First-principles data

r2SCAN+rVV10 predicts that interstitial Ag in alpha-As2Te3 (C2/m) has a nearest-neighbour Ag–As distance, charge state +1 of 2.65 Å.